* ZrBa$_{2}$O$_{4}$ (space group No. 123): r2SCAN+rVV10 calculated band gap 3.2 eV
* NaNiTc2O6 (space group C2/m): r2SCAN+U formation energy -1.6 eV per atom
* TlSb$_{4}$F$_{13}$ (space group No. 82): r²SCAN ρ 5.20 g/cm³, energy relative to competing phases -8 meV/atom, cohesive energy of the solid 3.76 eV per atom
* B2 cesium bromide: r2SCAN0 calculated band gap 6.8 eV; vs observed: band gap 7.18 eV
* CsBe2F5 (space group P31m): PBE formation energy -3.2 eV per atom
* CrMn$_{3}$S$_{4}$ (space group No. 23): r2SCAN+rVV10 highest magnetic moment on any atom 4.13 μB, spontaneous magnetization 0.00 T, E(lowest non-FM order) − E(FM) -194 meV per magnetic atom
* germanium difluoride (space group No. 82): r2SCAN+rVV10 formation energy -2.2 eV per atom; vs observed: GeF2 (P212121): formation enthalpy -157.35 kcal/mol (298 K)
* Sn$_{4}$Pd$_{3}$Mg$_{3}$ (space group No. 229): r²SCAN magnetic moment per atom 0.0 Bohr magnetons per atom
* MnRb$_{2}$Cl$_{5}$ (space group No. 123): r2SCAN+U ρ 2.71 g/cm³, energy relative to competing phases 4 meV/atom
* Ag$_{2}$CsTe$_{2}$ (space group No. 139): r2SCAN+rVV10 mean atomic volume 32 A^3/atom
* MgPtSi (space group Pnma): r²SCAN ρ 8.58 g/cm³, energy relative to competing phases 5 meV/atom, cohesive energy of the solid 4.79 eV per atom, density of states at the Fermi level 0.28 per eV per atom
* KPdRhF6 (space group R3): r²SCAN ρ 4.43 g/cm³, energy relative to competing phases 40 meV/atom, cohesive energy of the solid 3.69 eV per atom